Calculated properties

r2SCAN meta-GGA predicts that the B$_{i}$ defect in NiSi$_2$ (Fm$\bar{3}$m) (remark: not checked against measurements; the real crystal may never be dilute in its defects) has a formation energy relative to that of B's most stable site (extreme Ni-rich limit, where a native defect costs no energy) of 2.43 eV, a formation energy relative to that of B's most stable site (extreme Si-rich limit, where a native defect costs no energy) of 2.82 eV and a formation energy relative to that of B's most stable site (chemical potentials midway between their two extremes) of 2.07 eV.